When Ba2GeSe4 (Ama2, #40) (ε_biax = -2.4% in the (001) plane, all other strains zero) is calculated with HISS, the calculated band gap is 3.00 eV.